We ran a tunnelling model on HSE06 + spin-orbit coupling on B substituting for Si in plane 3 (site 4, 4 Si neighbors) at the a-Ti₀.₅₀Si₀.₅₀/Si interface, sample 14 and found that its log10 of the contact resistivity in Ω cm² is -8.91. When the B jump across Si(II)-O-Si(IV) bridge no. 19 (bond angle 144°) in model A of the SiO₂/Si(001) interface at a strain of -1.2% is calculated with HSE06 (VASP, on a learned potential's structure, mesh: 2), the energy change in the hop is 0.250 eV. We ran CCSD(T) at the basis limit on F2(HO)Si-OCH3 and found that its reaction energy with an F atom is -1.644 eV. We ran HSE06 (CP2K, on relaxed structures, arrangements: 3, mesh: 1, test path: True) on the Si²⁺–NH–Si⁴⁺ jump of As at a rough SiO₂/Si(001) interface with NH on the O site (across 6, 132° Si–O–Si bond angle) and found that its migration barrier is 1.67 eV. We ran r²SCAN (VASP, on a learned potential's structure) on the Si(001)/SiO₂ interface (model A, ε = -0.8%) with Si hopping via O-Si⁴⁺-O around site 17 (θ(Si-O-Si) = 142°, 165°) and found that its migration barrier is 0.91 eV. We ran r²SCAN (VASP, on a learned potential's structure, cutoff ev: 450, mesh ang: 32, semicore: True) on the S-decorated (101̄3) grain boundary of Ru (interstitial site no. 1) and found that its segregation energy per defect is -0.79 eV. We ran the mean of r²SCAN and BEEF-vdW on atomic oxygen on the Ir(111) surface following a 100 L O₂ exposure at 300 K (remark: a bulk oxide is more stable) and found that its adsorption energy of the last O atoms is -0.73 eV and its mean O adsorption energy is -1.38 eV. We ran the mean of r²SCAN and BEEF-vdW on oxygen on -4%-strained Co_ML/Ir(111) and found that its O adsorption energy at 1/4 ML is -2.92 eV and its energy of swapping the top two layers under oxygen is 0.39 eV/atom. We ran kinetic Monte Carlo on BEEF-vdW (VASP) on O/Rh(1 ML)/Ir(111) (10 L O₂ dosed at 450 K) and found that its oxygen coverage is 0.46 ML. We ran r²SCAN (our DFT code, four layers) on the O/Rh(111) system at an applied strain of +2% and found that its O adsorption energy at 1/4 ML is -2.18 eV. We ran LDA (CP2K, on a learned potential's structure) on a (112̄2) GB in Ru missing one atom each at its spacious site and its tight site and found that its specific resistance is 0.621 fΩ m². We ran LDA (SIESTA, on a learned potential's structure, single-ζ) on the molybdenum sigma-11 (113) grain boundary and found that its specific resistance is 0.769 fΩ m². We ran r²SCAN on Sb for Ge in plane 2 (site 4, with 3 Ge and 1 Si as neighbours) at a contact of amorphous Ti0.33(Si,Ge)0.67 on Si0.5Ge0.5, sample 1 and found that its volume added by the dopant is 7.02 Å³, its energy left once the dopant is taken out is 0.00015 eV and its volume change left once the dopant is taken out, in size is 0.11 Å³. When a Σ3(111) GB in Mo with S segregated to the large-volume substitutional site is calculated with r²SCAN (VASP, on a learned potential's structure, cutoff ev: 450, mesh ang: 32, semicore: True), the segregation energy per defect is -2.56 eV and the boundary energy is -0.3 J/m². When the O/Pt(1 ML)/Ir/Pt(111) system is calculated with r²SCAN (our DFT code, four layers), the O adsorption energy at 1/4 ML is -1.07 eV and the O adsorption energy from 1/4 to 1/2 ML is -0.67 eV. We ran LDA (CP2K, on a learned potential's structure, mesh ang: 28, transmission mesh ang: 130) on a Σ5(210) grain boundary in Cu with its tight atom taken out, in a 2-fold cell and found that its specific resistance is 0.176 fΩ m².